First-principles data

HSE06 hybrid DFT predicts that Sb<sub>3</sub>AsSe<sub>6</sub> (space group P2<sub>1</sub>/m) has a calculated minimum vertical gap between the valence and conduction bands of 0.56 eV, a calculated fundamental gap including spin–orbit effects of 0.37 eV and a calculated direct gap E<sub>g</sub>,dir with spin-orbit coupling included of 0.54 eV.
r2SCAN meta-GGA gives Sr2Pd6ZnSi (space group C2/m) a n(Pd 4d) per atom summed over filled states of 9.5, a Pd 4d-band center vs. E<sub>F</sub> (occupied states) of -2.78 eV, a n(Zn 3d) per atom summed over filled states of 10, a Zn 3d-band center vs. E<sub>F</sub> (occupied states) of -7.14 eV, a n(Si 3p) per atom summed over filled states of 2.8 and a Si 3p-band center vs. E<sub>F</sub> (occupied states) of -3.65 eV.
r2SCAN meta-GGA gives Hf2Ni3Zn2 (space group R-3m) a DOS at the Fermi level (SOC included) of 0.42 per eV per atom and a SOC-corrected cohesive energy of 4.47 eV atom⁻¹.
r2SCAN meta-GGA gives Y<sub>2</sub>Pt<sub>3</sub>Ge (space group R-3m) a Pt–Ge nearest-neighbor distance of 2.64 Å and an Y–Pt nearest-neighbor distance of 3.08 Å.
r2SCAN meta-GGA gives Nb<sub>3</sub>Cu<sub>4</sub>Si<sub>4</sub> (space group Immm) an average atomic basin volume of niobium from Bader analysis of 14.4 Å3, an average atomic basin volume of copper from Bader analysis of 12.3 Å3 and an average atomic basin volume of silicon from Bader analysis of 14.6 Å3.
r2SCAN meta-GGA gives Nd2ONCl (space group P3m1) an electron eff. mass (ab plane) of 0.40 m₀ and a conduction-band effective mass along c of 1.1 m₀.
r2SCAN meta-GGA gives RbBi<sub>3</sub>O<sub>4</sub>Cl<sub>2</sub> (space group Amm2) an electron effective mass along a of 0.38 m₀, an electron mass parallel to the b-axis of 0.38 m₀ and a conduction-band effective mass along c of 20 m₀.
r2SCAN meta-GGA gives gadolinium disilicide (space group I4<sub>1</sub>/amd) (remark: metallic, and in good metals electrons carry most of the heat) a Pugh's ductility index (B/G) of 3.27, a compressional wave velocity of 4.55 km s⁻¹, a transverse acoustic velocity of 2.12 km s⁻¹, a Debye-averaged speed of sound of 2.39 km s⁻¹, a Θ<sub>D</sub> of 264 K and a glass limit of κ<sub>lat</sub> of 0.68 W/(m K).
r2SCAN meta-GGA gives NbNi<sub>4</sub>Al (space group C2/m) a C<sub>abs</sub>/V of a small sphere in water (400–700 nm) of 9.1 μm²/μm³ and a C<sub>abs</sub>/V of a small sphere in water (700–1350 nm) of 6.0 μm²/μm³.
r2SCAN meta-GGA predicts that ordered SnAs<sub>0.2</sub>P<sub>0.8</sub> (space group Immm) has a C<sub>abs</sub>/V of a small sphere in water (400–700 nm) of 7.5 μm²/μm³ and a C<sub>abs</sub>/V of a small sphere in water (700–1350 nm) of 6.1 μm²/μm³.
r2SCAN meta-GGA predicts that Fe<sub>2</sub>Ni<sub>6</sub>Ge (space group C2/m) has an electric field gradient V<sub>zz</sub> at Fe of -0.81 ×10²¹ V/m², an EFG asymmetry parameter η at the Fe site of 0.35, an electric field gradient V<sub>zz</sub> at Ge of 1.80 ×10²¹ V/m², an EFG asymmetry parameter η at the Ge site of 0.05, a Ge NQCC (absolute value) of 8.53 MHz and a Ge NQR frequency ν<sub>NQR</sub> (highest line) of 1.42 MHz.
r2SCAN+U predicts that CaCoF5 (space group Cm) has an energy above the hull (EAH) of 55 meV per atom and a ρ of 3.46 g/cm3.